{"formula": "InGaZnO₄ (amorphous, low density, 5.24 g/cm³)", "case": "Ga atom (bonded to 4 O; 3.03 Å from the defect) at interstitial H (charge +1; as a hydroxyl; nearest metals In at 2.6 Å, In at 2.7 Å, Ga at 3.0 Å, Ga at 3.1 Å and Zn at 3.1 Å)", "xc": "r2SCAN", "remark": "not checked against measurements; a learned potential made the glass; without the cell's charged background, about 0.2 eV higher per unit of positive charge; with the core hole its sign may differ", "initial-state Ga 1s binding-energy shift (relative to its element's mean in the defect-free film) [eV]": 0.14, "initial-state Ga 1s binding-energy shift (relative to the same atom without the defect) [eV]": -0.03}
{"formula": "otherwise clean Si(001)-2×1 with one Ge atom replacing the atom at the nearest equivalent top site not bonded to the site", "case": "reaction BH2* → BH* + H* (decomposition of an adsorbed fragment; the group's H moves to a surface Si atom that is three or more bonds from its site, and its B atom bonds to a surface Si atom that is two bonds from its site) at the two atoms of one dimer (Si-BH2 and Si-H), 2.36 nm² cell", "xc": "RPBE//r2SCAN+rVV10", "remark": "r2SCAN+rVV10 missed its lab check on barriers; a bare dimer is flat rather than buckled in some state; a spin crossing wasn't calculated; a structure isn't fully relaxed; the surface rearranged as it relaxed", "activation barrier [eV]": 1.87, "reverse barrier [eV]": 2.13}
{"formula": "Ir(111), with a quarter layer of O in fcc hollows (2×2)", "case": "Cl atom (in CH3Cl2Si; bonded to Si, and to Ir of the surface) of reacted SiMeCl3 (split into CH3Cl2Si (on Ir and O) and Cl (on Ir)), coverage 0.98 per nm²", "xc": "PBEsol ΔSCF on r2SCAN+rVV10 geometries", "remark": "not checked against measurements; other products may be lower", "core-level Cl 2p3/2 binding-energy shift (relative to Cl bonded to Si in gaseous SiMeCl3, after adding the adsorbate-free surface's work function) [eV]": -1.36}
{"formula": "vapor-phase conversion of Ru(C₆H₆) into RuH(C₆H₆)(CH₃O) via CH₃OH oxidative addition", "xc": "transition-state theory with Eckart tunneling on CCSD(T)//ωB97X-D3(BJ) (ωB97X-V for some structures)", "remark": "the same calculation in ωB97M-V missed its lab check on rates; needs a change of spin, so may be far slower; may be far slower at low pressure; its basis overbinds saddles with such heavy atoms, so the barrier is probably too low", "log10 of the rate constant in cm³ molecule⁻¹ s⁻¹ (100 °C, singlet path, high-pressure limit)": -11.7, "log10 of the rate constant in cm³ molecule⁻¹ s⁻¹ (200 °C, singlet path, high-pressure limit)": -12.3, "log10 of the rate constant in cm³ molecule⁻¹ s⁻¹ (300 °C, singlet path, high-pressure limit)": -12.7, "log10 of the rate constant in cm³ molecule⁻¹ s⁻¹ (400 °C, singlet path, high-pressure limit)": -12.9}
{"formula": "Ru(0001), with a quarter layer of O in hcp hollows (2×2)", "case": "I atom (bonded to Ti, and to 3 Ru of the surface; one of 2 alike) of intact adsorbed TiI4, coverage 0.99 per nm²", "xc": "RPBE ΔSCF on r2SCAN+rVV10 geometries", "remark": "its lab check passed, but had no case like this; partly dissociated, with a bond stretched by over 18%; at best metastable, as a reacted form is lower; a bond of the surface opens", "core-level I 3d5/2 binding energy (from the Fermi level, calibrated to one measured line) [eV]": 619.99}
{"formula": "Na substituting for Sn in free-standing monolayer 1T-SnS₂", "xc": "rev-vdW-DF2", "remark": "the same atoms are lower as another defect; a lower bound, as the guest's own compounds aren't counted; not checked against measurements", "formation energy when neutral (Sn-rich, with Na from bcc Na) [eV]": 1.82, "formation energy when neutral (S-rich, with Na from bcc Na) [eV]": 0.71}
{"formula": "cluster of 2 ruthenium atoms on the molybdenum (110) surface with half a monolayer of oxygen ordered (2×1) in threefold hollow sites", "case": "lowest form found, including any reaction with the surface", "xc": "r2SCAN+rVV10", "remark": "this method missed its lab check; may include a change of the surface itself; it reacts with the surface, and a lower structure may well be missing", "binding energy per atom against isolated adatoms (positive if bound) [eV]": 0.63, "energy per atom relative to the bulk metal [eV]": 1.35, "binding energy per atom against free atoms (positive if bound) [eV]": 5.32}
{"formula": "(101) face of alpha-cristobalite SiO₂ carrying 4.9 hydroxyls per square nanometre as single silanols", "case": "O atom (in H3O3Si; bonded to O and Si) of the adsorbed product of the step O-SiH3* + O3 → O-SiH2(OOOH)* (earlier: SiH3(NiPr2) binds at O-H and loses NiPr2 as HNiPr2), coverage 0.61 per nm²", "xc": "r2SCAN on r2SCAN+rVV10 geometries", "remark": "the product may have lower forms", "Bader charge of O (ground state) [e]": -0.82, "Bader charge of O (with the core hole, counting its charge) [e]": -0.46, "adsorbate's gain of Bader electrons with the core hole (which overstates the charge transfer)": 0.11}
{"formula": "ClF₃/Si(100)-(2×1)-H (one H bonded to each dimer atom)", "case": "coverage 0.85 per nm², reacted: split into Cl (on Si) and 3 × F (on Si), 3 Cl-F bonds opened", "xc": "rev-vdW-DF2//r2SCAN+rVV10", "remark": "not checked against measurements; other products may be lower", "reactive adsorption energy from the gas (negative if exothermic) [eV]": -10.29}
{"formula": "(001)-oriented polar orthorhombic ZrO₂ (space group Pca2_1) between short-circuited (110)-oriented molybdenum electrodes", "case": "6 cation planes thick, bcc Mo strained to fit the film, abrupt single-domain model, polarization counted from cubic fluorite", "xc": "r2SCAN+rVV10", "remark": "the same calculation in HSE06 missed its lab check; the film is so thin that its interfaces distort its middle", "electron barrier (interface that the polarization points away from) [eV]": 1.41, "electron barrier (interface that the polarization points toward) [eV]": 1.30, "hole barrier (interface that the polarization points away from) [eV]": 3.04, "hole barrier (interface that the polarization points toward) [eV]": 3.15}
{"formula": "bare W(110)", "case": "reaction Mo(MeCp)(CO)2(NO) → O* + C8H7MoNO2* (Mo(MeCp)(CO)2(NO) = dicarbonyl(methylcyclopentadienyl)(nitrosyl)molybdenum) at a full inhibitor layer of aniline (bound by aniline → C6H6N* + ½ H2; 2.0 per nm²), less one molecule per cell,, 1.48 nm² cell, gas at 10 Pa", "xc": "transition-state theory on optB88-vdW//r2SCAN+rVV10", "remark": "not checked against measurements; with estimated vibrations", "log10 of the net rate per site in s⁻¹, ignoring competing reactions (150 °C)": 4.2, "log10 of the net rate per site in s⁻¹, ignoring competing reactions (250 °C)": 4.2, "log10 of the net rate per site in s⁻¹, ignoring competing reactions (350 °C)": 4.1}
{"formula": "V_O near the interfaces of a HfO₂/SiO₂ bilayer on Si(001)", "case": "2.7 Å into the amorphous SiO2 from interface 2, the first interface of SiO2 with HfO2, at a site bonded to 2 Si, Fermi level at the VBM of Si, against O2 molecules", "xc": "r2SCAN", "remark": "one site in one model; not converged with the cell's size; not checked against measurements", "formation energy (charge +2) [eV]": 5.97}
{"formula": "cubic BN", "case": "interstitial carbon, charge +1, 1 unpaired electron, no free-carrier scattering, 1e20 defects/cm³", "xc": "r2SCAN + T-matrix and Boltzmann transport", "remark": "this method missed its lab check on dopants that give free carriers; the defect's scattering is probably a little low; leaves out scattering by the defect's spin or reorientation", "lattice thermal conductivity at 300 K (with only the defect's force-constant change, as if it had no mass) [W/(m K)]": 407}
{"formula": "wurtzite AlN", "sg": "P6₃mc", "case": "interstitial hydrogen complexed with magnesium at the aluminum position, charge 0, atom: N with 3 Al at 1.84 to 1.85 Å and 1 Mg at 2.01 Å, 2.0 Å from the defect", "xc": "HSE06 ΔSCF on r2SCAN geometries", "remark": "such values missed their lab check", "core-level N 1s binding-energy shift (relative to the perfect crystal) [eV]": -0.67}
{"formula": "SiH₃Cl* on Si-terminated NiSi₂(111)", "xc": "detailed balance with unit sticking on rev-vdW-DF2", "remark": "this method missed its lab check on binding energies", "log10 of the desorption rate constant in s⁻¹ (200 °C)": 12.4, "log10 of the desorption rate constant in s⁻¹ (300 °C)": 12.7, "log10 of the desorption rate constant in s⁻¹ (400 °C)": 12.9}
{"formula": "a-InZnO (In:Zn = 1:5)", "case": "In atom (bonded to 5 O; 2.91 Å from the defect) at interstitial H (charge +1; as a hydroxyl; nearest metals Zn at 2.3 Å, Zn at 2.4 Å, Zn at 2.4 Å, Zn at 2.5 Å and Zn at 2.9 Å)", "xc": "r2SCAN", "remark": "such values missed their lab check, which had only other elements; a learned potential made the glass; includes a lasting rearrangement of the glass; the sign means little, as η is near 1", "quadrupole coupling C_Q of ¹¹⁵In [MHz]": -75, "field-gradient asymmetry η": 0.95}